Calculated properties

According to DFT (r2SCAN), an In atom (bonded to 6 O; 2.86 Å from the defect) at interstitial H (charge -1; as H on metal; nearest metals Ga at 1.7 Å, Ga at 2.2 Å, In at 2.3 Å, In at 2.9 Å and Ga at 3.1 Å) in a-InGaO (In:Ga = 1:1) (remark: not checked against measurements; a learned potential made the glass; usually not the lowest form at this charge; includes a lasting rearrangement of the glass; without the cell's charged background, about 0.2 eV higher per unit of positive charge; with the core hole its sign may differ) has an In 1s binding energy shift without final-state effects, relative to the In average in the defect-free film of -0.32 eV and a defect-induced initial-state shift in the In 1s binding energy of the same atom of -0.41 eV. At the B2GP-PLYP-D3(BJ)//ωB97X-D3(BJ) level, the gas-phase dissociative electron attachment e⁻ + PdH(acac) → PdH⁻ + acac (acac: acetylacetonato) (remark: not checked against measurements) shows a reaction threshold energy from thermochemistry at 0 K of 1.39 eV. According to DFT (r2SCAN), an O atom (bonded to 1 Ga and 2 Zn; 2.51 Å from the defect) at interstitial H (charge -1; as H on metal; nearest metals Zn at 1.6 Å, Zn at 1.8 Å, Zn at 2.6 Å, Ga at 2.9 Å and Zn at 3.2 Å) in amorphous Ga-Zn oxide (Ga:Zn = 1:5) (remark: such values missed their lab check; a learned potential made the glass; usually not the lowest form at this charge) has a C_Q (e²qQ/h) of ¹⁷O of 4.54 MHz and an EFG tensor asymmetry of 0.71. At the LAK + Landauer transport level, the Σ33 (714)[11-2] symmetric tilt grain boundary in fcc Al (remark: the same calculation in r2SCAN missed its lab check) shows a specific resistance of 0.399 fΩ m², a 1 − T̄ (T̄ = mean electron transmission probability) of 35.4 % and a ballistic Landauer conductance per unit area of 0.8876 ×10¹⁵ S/m². At the vdW-DF2 level, BuSH adsorbed on bare NiAl(110) (adsorbed without dissociation, 1.08/nm²) (remark: the same calculation in r2SCAN+rVV10 missed its lab check) shows an adsorption energy E<sub>ads</sub> (negative = exothermic) of -0.45 eV. At the hybrid DFT (HSE06) level, near-interface Ge dangling bond (back bonds: 2 Ge, 1 O) in HfO<sub>2</sub> on Ge(001) (0.3 Å inside the Ge from interface 2, where its bottom (001) surface meets HfO<sub>2</sub>) (remark: one site in one model; this method failed its lab check on Si and SiC) shows a vertical (Franck–Condon) transition level from charge state 0 to -1, above E<sub>V</sub> of Ge of 0.49 eV, a reorganization energy in the final charge state, q = 0 → -1 of 0.46 eV and a 1D configuration coordinate offset ΔQ, charge states 0/-1 of 4.6 amu^½ Å. At the DFT (r2SCAN) level, interstitial O at the coincidence interface of B20 CoSi(001) with Ti(0001) (solute coverage 1 atom per 1.15 nm², 6:15 coincidence cell, 0° rotation, Ti strained 3.4% and -0.5%) (remark: not checked against measurements; an idealized interface, with no sites tried inside the Ti; the partner has distorted; may not be fully relaxed; the host has moments that may be an artifact; the interface was relaxed in a higher electronic state) shows a ground-state-site segregation energy from an interstitial site in bulk CoSi (negative if energetically favourable) of -6.01 eV. At the B2GP-PLYP-D3(BJ)//ωB97X-D3(BJ) level, the dissociative attachment process e + NiOCl → Cl + NiO⁻ in the gas phase (remark: not checked against measurements; a ground state's spin is unsure) shows a reaction threshold energy from thermochemistry at 0 K of 1.80 eV. According to scalar-relativistic LDA, an isolated Al⁰–Cd⁰ atom pair (most stable electronic state found, E = 0 for the dissociated atoms) (remark: not checked against measurements) has an interaction energy at a separation of 0.5 Å of 1173.8 eV, an interaction energy at a separation of 0.6 Å of 672.1 eV, an interaction energy at a separation of 0.7 Å of 412.5 eV, an interaction energy at a separation of 0.8 Å of 264.2 eV, an interaction energy at a separation of 0.9 Å of 165.5 eV and an interaction energy at a separation of 1 Å of 103.1 eV. At the harmonic transition-state theory on r2SCAN+rVV10//rev-vdW-DF2 level, dissociation of adsorbed CH<sub>3</sub>CHCH into CH<sub>3</sub>CCH* and H* on Si-terminated t-MoSi<sub>2</sub>(112) (tetragonal) (remark: the same calculation in rev-vdW-DF2 missed its lab check on barriers; the surface itself rearranges; the saddle is mainly another motion than the bond's breaking) shows a log10 of the forward rate coefficient in s⁻¹ at 200 °C of -4.2, a log10 of the forward rate coefficient in s⁻¹ at 300 °C of -1.6, a log10 of the forward rate coefficient in s⁻¹ at 400 °C of 0.2 and a log10 of the reverse rate constant in s⁻¹ at 300 °C, per site at unit coverages of -1.5. According to CCSD(T)//PBE0-D3(BJ), the gas-phase reaction Ru(EtCp)Me(CO)2 + H2 → RuHMe(CO)2 + EtCpH (remark: not checked against measurements; the saddle lies below the separated products; oxidative addition wasn't searched) has a one-step activation enthalpy at 298 K relative to the separated reactants of 243.2 kJ mol⁻¹. According to r2SCAN+rVV10, Me3SiCl on pristine GaN(10-10) (adsorbed without dissociation, 1.01/nm²) (remark: at best metastable, as a reacted form is lower in r2SCAN+rVV10) has a shortest Cl_ads–Ga_surf bond distance of 2.52 Å, a maximum adsorption-induced Si–Cl bond length change of 0.074 Å and a maximum adsorption-induced Si–C bond length change of -0.012 Å. At the PBEsol + Boltzmann transport with a constant mean free path level, YCu<sub>4</sub>In in F-43m, #216 (r2SCAN-relaxed structure) (remark: the same calculation in r2SCAN missed its lab check; its Fermi surface is small, so slight doping could change this greatly) shows an ordinary R<sub>H</sub> at 295 K (low-field limit, negative if electron-like) of 17.2 ×10⁻¹⁰ m³/C. At the hybrid DFT (HSE06) level, nitrogen substituting for oxygen in amorphous indium gallium zinc oxide (In:Ga:Zn = 2:1:3) (first shell of the O site before the defect is introduced: Ga at 1.87 Å, Zn at 1.97, 2.02 and 2.20 Å) (remark: a learned potential made the glass; not checked against measurements, and a related check on crystals missed; the RPA puts such levels lower in energy; one site in one model) shows a transition level ε(−1/+1) measured down from the CBM of 0.76 eV. At the PBEsol on r2SCAN+rVV10 geometries level, an unsupported (101) nanosheet comprising 8 cationic layers of orthorhombic Pca21-ZrO<sub>2</sub> (c is the polar axis, 1 O per 37 Å² exchanged for F on each surface (2 F per O), faces assigned from the as-cleaved polarization) (remark: not checked against measurements; the film left that phase as it relaxed, and what it became depends on the search) shows an excess energy normalised to surface area, averaged over both sides, taking the crystal and free HF and H<sub>2</sub>O at 0 K as zero of 0.304 J/m2, an energy with respect to the bulk monoclinic (P21/c) phase and isolated HF and H<sub>2</sub>O molecules at 0 K of 140.2 meV per cation, a reaction energy relative to the bare film per O replaced by 2 F, consuming HF and releasing H<sub>2</sub>O (negative if favorable) of -3.425 eV and an E<sub>vac</sub> at the face with positive polarisation charge referenced to E<sub>vac</sub> at the face with negative polarisation charge of 0.00 eV. According to ωB97X-D3(BJ), the post-reaction complex of the ligand exchange PtF<sub>6</sub> + AlH<sub>3</sub> → PtHF<sub>5</sub> + AlH<sub>2</sub>F in the gas phase (2S+1 = 3) has a Pt–F distance (bond broken in the reaction) of 3.99 Å, a Mayer bond order (MBO) of the Pt–F bond cleaved during the reaction of 0.00, an Al–H distance (bond broken in the reaction) of 4.26 Å, a Mayer bond order (MBO) of the Al–H bond cleaved during the reaction of 0.00, a r_Pt–H (bond formed during the reaction) of 1.51 Å and a Pt-H Mayer bond order (bond formed by the reaction) of 0.91. At the r2SCAN+rVV10 level, wurtzite AlN with Sc on 16.7% of the cation sites, with the dopants confined to every second basal plane (stress-free, Al40Sc8N48 cell, single domain) shows a piezoelectric modulus e<sub>33</sub> of 1.82 C m⁻², a piezoelectric modulus e<sub>31</sub> of -0.64 C m⁻², a piezoelectric modulus e<sub>15</sub> of -0.30 C m⁻² and an effective piezoelectric stress coefficient e<sub>31</sub>,f of a clamped film of -1.39 C m⁻². At the DFT (r2SCAN) level, O on Si's site in diamond cubic Si in Fd-3m (charge -1, C2v symmetry, atom: the defect's O, with 2 Si as neighbours) shows an on-site force constant along the stiffest axis (all other atoms fixed) of 37.2 eV/Å², an on-site force constant along the intermediate principal axis (all other atoms fixed) of 4.96 eV/Å² and an on-site IFC (softest axis, other atoms fixed) of 2.35 eV/Å². According to r2SCAN+rVV10, Ca-Zr co-doped wurtzite AlN with 16.7% Ca and 16.7% Zr on the cation sites ((0001) film, ε<sub>xx</sub> = ε<sub>yy</sub> = +2%, single SQS cell (Al<sub>32</sub>Ca<sub>8</sub>Zr<sub>8</sub>N<sub>48</sub>)) has a density ρ of 3.610 g cm⁻³, an effective frequency of polar phonons polarized perpendicular to c of 535 cm⁻¹ and an effective polar-mode frequency along the c-axis of 446 cm⁻¹. According to transition-state theory with Eckart tunneling on ωB97M-V//ωB97X-D3(BJ), the gas-phase ligand exchange WOCl4 + Al(CH3)3 → WO(CH3)Cl3 + Al(CH3)2Cl (remark: not checked against measurements; overstated, as the saddle lies below the reactants) has a high-pressure-limit log₁₀(reaction efficiency per collision) at 100 °C of -1.7, a high-pressure-limit log₁₀(reaction efficiency per collision) at 200 °C of -2.6, a high-pressure-limit log₁₀(reaction efficiency per collision) at 300 °C of -3.1 and a high-pressure-limit log₁₀(reaction efficiency per collision) at 400 °C of -3.5. At the LAK + Boltzmann transport level, Si-terminated fluorite CoSi2(111) with one adsorbed Ru atom per cell (cut with its top layer 0.77 Å above the next (Co) layer, 147 Å² surface cell) (remark: the same calculation in r2SCAN missed its lab check on pure metals) shows a fraction of drift momentum lost in surface scattering, 1 - p (0 if specular) of 0.694, a thickness-normalized surface resistivity contribution, Δρ·t per surface, thick film of 13.22 μΩ cm nm, a σ<sub>d</sub> (diffuse scattering, per defect) of 58.1 Å² and a Δ(ρt) relative to the clean surface, per defect per nm² of 11.08 μΩ cm nm. According to RPBE, the C atom occupying a grain-boundary interstice in hcp Ru, asymmetric 86° boundary, (8 -9 1 5)/(4 -3 -1 -15) (position 26 in the MLIP stability order of 84 sites (most stable = 1), coverage of 0.97 solute atoms per nm²) (remark: not checked against measurements) has an impurity segregation energy from the most stable site in the ruthenium bulk (negative if the impurity is bound) of -0.79 eV. At the DFT (PBEsol) level, the band of the antisymmetric deformation of CH3 bonded to N (4 modes per cell) at the reacting site after the step O-H* + SiMe2(NMe2)2 → O-SiMe2(NMe2)* + HNMe2 on α-cristobalite SiO2(101) with 4.9 single silanols per nm² (1.6 nm² cell) (remark: not checked against measurements; the product may have lower forms) shows an I<sub>IR</sub> per cell (E ⊥ surface) of 14 km/mol. According to r2SCAN+rVV10, polar Pca2₁ ZrO<sub>2</sub> containing Al on 6.25% of cation sites together with compensating O-site vacancies on 1.56% of O sites ((001) film, ε<sub>xx</sub> = ε<sub>yy</sub> = -1%, single SQS cell (Zr<sub>30</sub>Al<sub>2</sub>O<sub>63</sub>)) has an average Bader charge of Al of 2.60 e, an average Bader charge of Zr of 2.69 e and an average Bader charge of O of -1.36 e.